| Crystal | System | Functional | Remark | Result |
|---|---|---|---|---|
| hexagonal Cd (101̄0)/hexagonal InN (112̄0) | - | r2SCAN+rVV10 with HSE06 band edges | this method failed a lab check: a barrier's change between two metals on one substrate | φBn -0.57 eV; φBp 1.25 eV |
| Mo₃Ca/HfO₂ interface | - | r2SCAN with HSE06 band edges | a learned potential made the glass; doubtful | φBp 4.619 eV |
| Sc substituting for Co at the CoSi₂(001)/Si(001) interface with a half monolayer of Co | incorporated dose: 1.69x10^14 at/cm2 | r²SCAN | another sort of site lies lower; the contact is strongly strained; a lone dopant may differ; an idealized interface; this method failed its lab check | ΔE (interstitial in Si bulk minus main interface site) 2.80 eV; energy of the dopant on an interfacial Co site with respect to the main interface site 0.00 eV; interstitial site energy at the interface, referenced to the main interface site -0.72 eV; ΔE vs. main interface site (Co site, CoSi₂ atomic layer 1) 1.17 eV; ΔE (substituting for Co in bulk CoSi₂, relative to the main interface site) 2.65 eV; interstitial energy in the CoSi₂ interior with respect to the main interface site 0.84 eV |
| TiC (100)/1L-ZrS₂ junction | - | r2SCAN+rVV10 | - | work of separation without relaxation 0.613 J/m²; out-of-plane spacing between the 2D layer and the electrode 2.778 Å; WF of the contact 4.663 eV; E_vac(with sheet) − E_vac(without sheet) 0.596 eV |
| NiSi₂ on Si (111), with segregated Mg | - | r²SCAN | - | specific interface energy γi 0.38 J/m² |
| Si₁₋ₓGeₓ (x = 0.78125)/Si₁₋ₓGeₓ (x = 0.65625) heterostructure on Ge(001) | - | HSE06 + SOC | - | conduction band step from Si₀.₂₁₈₇₅Ge₀.₇₈₁₂₅ to Si₀.₃₄₃₇₅Ge₀.₆₅₆₂₅ -0.142 eV; valence band step from Si₀.₃₄₃₇₅Ge₀.₆₅₆₂₅ to Si₀.₂₁₈₇₅Ge₀.₇₈₁₂₅ 0.067 eV; calculated band gap of Si₀.₂₁₈₇₅Ge₀.₇₈₁₂₅ 0.813 eV; calculated band gap of Si₀.₃₄₃₇₅Ge₀.₆₅₆₂₅ 0.737 eV |
| rhombohedral LaAlO₃ (011̄2)/cubic Cu (100) stack | - | r2SCAN+rVV10 | this method missed its lab check | film's static dielectric constant along the surface normal 26.1 |
| orthorhombic PtSi (100)/orthorhombic BaPbO₃ (110) stack | - | r2SCAN+rVV10 | - | shortest nearest-neighbor distance across the interface 1.56 Å; interface dipole potential step ΔV -0.26 eV |
| TiSi₂ on AlN (101̄0) | - | r2SCAN with HSE06 band edges | this method failed its lab check | φBn 2.46 eV; φBp 3.15 eV |
| KTaO₃/SrSnₓTi₁₋ₓO₃ (x = 0.25) heterostructure on SrTiO₃(001) | - | a dielectric-dependent hybrid + SOC | this method failed a lab check: barrier for electrons | conduction band step from KTaO₃ to SrSn₀.₂₅Ti₀.₇₅O₃ 0.192 eV |
| In(101) on CdF2(110) (fluorite structure) | - | r2SCAN+rVV10 | this method failed a lab check: a work of adhesion's change between two substrates | work of interfacial separation per unit area 0.87 J/m²; work of adhesion Wad (at most 2γ_metal) 0.87 J/m² |
| wurtzite-type ZnO (112̄0)/Pd (111) interface | - | r2SCAN+rVV10 | - | vertical distance across the interface 2.05 Å |
| Lu on GaAs (001) | - | r²SCAN | - | specific interface energy γi -3.01 J/m² |
| hexagonal WC (101̄1)/cubic Mg₂Ge (111) | - | r2SCAN+rVV10 with HSE06 band edges | this method failed a lab check: a barrier's change between two metals on one substrate | φBn -0.04 eV; φBp 0.46 eV |
| cubic Au (111)/orthorhombic BaSiN₂ (010) stack | - | r2SCAN+rVV10 | this method failed a lab check: work of separation | interface separation energy 0.91 J/m² |
| Ru(0001) on Nb2O5(100) (B-type pentoxide structure) | - | r2SCAN+rVV10 with HSE06 band edges | - | φBn 0.84 eV |
| orthorhombic YF₃ (010)/cubic TaN (100) stack | - | r2SCAN+rVV10 | this method missed its lab check | normal component of the film's electronic dielectric tensor 2.59 |
| orthorhombic TaNi₃ (100)/cubic CoGa (110) stack | - | r2SCAN+rVV10 | - | interface separation energy 4.41 J/m²; shortest nearest-neighbor distance across the interface 2.41 Å; contact potential across the interface 0.02 eV |
| R32 Ni3S2(10-11) on P-4m2 Si3Ge(110) [diamond structure (100)] | - | r2SCAN+rVV10 with HSE06 band edges | this method failed a lab check: a barrier's change between two metals on one substrate | φBn 0.71 eV; φBp 0.12 eV |
| Fd-3m SrPd2(111) on R-3 ZnGeO3(0001) | - | r2SCAN+rVV10 with HSE06 band edges | this method failed a lab check: a barrier's change between two metals on one substrate | φBn 0.12 eV; φBp 4.34 eV |
| rock salt-type ScN (001)/Ir (001) interface | - | r2SCAN+rVV10 | this method failed its lab check | work of interfacial separation per unit area 2.30 J/m²; work of adhesion Wad (at most 2γ_metal) 2.30 J/m²; contact angle (CA) 111 degrees |
| Tb₀.₆Hf₀.₄O₁.₇ on GaN | - | r²SCAN | a learned potential made the glass | ρ (insulator) 8.409 g/cm³; electronic dielectric constant of the gate insulator 3.941 |
| orthorhombic SrBi₂Ta₂O₉ (100)/orthorhombic Ca₃Ti₂O₇ (100) stack | - | r2SCAN+rVV10 | - | interface separation energy 1.75 J/m²; shortest nearest-neighbor distance across the interface 2.28 Å; interface dipole potential step ΔV 3.04 eV |
| Pm-3m Pd3Sn(100) on C2/m As2Te3(100) | - | r2SCAN+rVV10 | - | shortest nearest-neighbor distance across the interface 2.40 Å; interface dipole potential step ΔV 0.20 eV |